{"compound": "HfTi2SiO8", "space_group": "P2/m", "system": "neutral vacant O site (next to 2 Hf and 1 Ti), 48-atom cell", "method": "DFT (r2SCAN)", "net spin magnetization integrated over the cell [μ_B]": 0.000, "largest single-site spin moment (m_max) [μ_B]": 0.267}
{"compound": "Ti4NbGe3", "space_group": "I4/mcm", "system": "(101) surface, 6.8 Å film", "method": "hybrid DFT (HSE06)", "electron work function [eV]": 3.75}
{"compound": "SnZnSSe", "system": "two-dimensional structure", "method": "r2SCAN+rVV10", "remark": "doubtful", "ionization potential [eV]": 5.82}
{"compound": "Sr3InO", "space_group": "Pmma", "system": "neutral Sr vacancy (9-fold site), 30-atom cell", "method": "DFT (r2SCAN)", "mean outward NN displacement Δr around the defect [Å]": 0.643, "greatest distance moved by any host atom [Å]": 0.644}
{"compound": "TaPt2", "space_group": "Immm", "system": "neutral vacant Ta site, 27-atom cell, Ta-rich", "method": "r2SCAN+SOC", "formation energy E_f [eV]": 3.49}
{"compound": "Na2YAgI6", "space_group": "R3", "system": "neutral interstitial Na, 30-atom cell, from the pure elements", "method": "vdW-DF2", "remark": "doubtful: it includes the strain energy of another functional's geometry", "formation energy E_f [eV]": -0.33}
{"compound": "NbVSn2S6Se2", "space_group": "Cm", "method": "DFT (r2SCAN)", "crystal density [g/cm³]": 4.340, "mean nearest-neighbor separation [Å]": 2.443, "lattice constant a [Å]": 12.71, "unit cell dimension b [Å]": 7.524, "lattice constant c [Å]": 7.014, "conventional-cell β [degrees]": 123.4}
{"compound": "La3Pt9ZnB2", "space_group": "P-3m1", "system": "substitutional C impurity at the B site, 1 in 4", "method": "hybrid DFT (HSE06)", "ΔE_sub [eV]": 2.26}
{"compound": "K2CuNbSe4(010)", "space_group": "Fddd", "system": "16.7 Å film", "method": "hybrid DFT (HSE06)", "mean nearest-neighbor separation [Å]": 2.650, "height difference between the highest and lowest nuclei in the film [Å]": 16.18, "smallest interatomic separation [Å]": 2.386}
{"compound": "CrB4", "space_group": "Immm", "system": "substitutional O impurity at the B site, 1 in 24", "method": "DFT-LDA", "remark": "doubtful: it includes the strain energy of another functional's geometry", "ΔE_sub [eV]": 1.26}
{"compound": "Rh2In2Sn(100)", "space_group": "P4/mbm", "system": "10.6 Å film", "method": "DFT-LDA", "remark": "doubtful: it includes the strain energy of another functional's geometry", "surface energy per unit area [J m-2]": 1.46}
{"compound": "CrSeI", "space_group": "P21/m", "system": "two-dimensional structure, 1 layer", "method": "hybrid DFT (HSE06)", "electron affinity χ [eV]": 4.27}
{"compound": "CdHg2Te3(100)", "space_group": "I-4m2", "system": "4.6 Å film", "method": "DFT (PBEsol)", "ionization potential [eV]": 5.13}
{"compound": "RuPtNi2Si8", "space_group": "P-1", "system": "substitutional Co impurity at the Ni site, 1 in 6", "method": "PET-OMat-S (machine-learned potential)", "ΔE_sub [eV]": -0.35}
{"compound": "LaPdAuGe2(100)", "space_group": "P4/nmm", "system": "8.8 Å film", "method": "N12", "electron work function [eV]": 3.69}
{"compound": "Fe2Si(110)", "space_group": "P4/mmm", "system": "7.8 Å film", "method": "DFT (r2SCAN)", "remark": "doubtful", "total magnetic moment per atom [μB/atom]": 1.20}
{"compound": "CoNi6Cu", "space_group": "P4/mmm", "method": "DFT (r2SCAN)", "density of states within about 0.4 eV of the Fermi energy [states/eV per atom]": 0.997, "spin polarization near the Fermi level [%]": -70.57, "largest single-site spin moment (m_max) [μ_B]": 2.077}
{"compound": "In2SeS", "space_group": "P63mc", "method": "r2SCAN+D3(BJ)", "lattice constant a [Å]": 3.949, "lattice constant c [Å]": 33.16, "crystal density [g/cm³]": 5.053, "mean nearest-neighbor separation [Å]": 2.582, "mean interlayer distance [Å]": 8.291}
{"compound": "Mg3Y3RhCuZn", "space_group": "P3", "system": "substitutional Zr impurity at the Y site, 1 in 9", "method": "DFT (r2SCAN)", "ΔE_sub [eV]": 0.47}
{"compound": "BeCu2SiTe4", "space_group": "I-42m", "system": "substitutional Mn impurity at the Cu site, 1 in 8", "method": "hybrid DFT (HSE06)", "ΔE_sub [eV]": 0.36}
{"compound": "Ba2SeTe", "space_group": "P4/mmm", "system": "(110) surface, 16.9 Å film", "method": "DFT (PBEsol)", "electron affinity χ [eV]": 2.77}
{"compound": "Cs2MnBr6", "space_group": "Fm-3m", "method": "hybrid DFT (HSE06)", "calculated energy band gap [eV]": 1.23}
{"compound": "PtCu5", "space_group": "Cm", "system": "substitutional Li impurity at the Cu site (site 5 of 5), 1 in 30", "method": "DFT (r2SCAN)", "ΔE_sub [eV]": -0.52}
{"compound": "Ba2Pd4As2BiSb", "space_group": "Cmcm", "method": "LAK", "density of states within about 0.4 eV of the Fermi energy [states/eV per atom]": 0.398}